PBEsol run on MoW(0 1 0) surface in Cmme, 6.7 Å slab finished: mean nearest-neighbour distance = 2.658 Å, z_max − z_min of the slab's atomic positions = 4.309 Å, minimum atomic pair distance r_min = 2.650 Å
PBEsol run on FeNi₂Ti₂Zr(0 1 0) surface in P2₁/m, 6.2 Å slab (remark: doubtful) finished: mean nearest-neighbour distance = 2.454 Å, z_max − z_min of the slab's atomic positions = 4.610 Å, minimum atomic pair distance r_min = 2.389 Å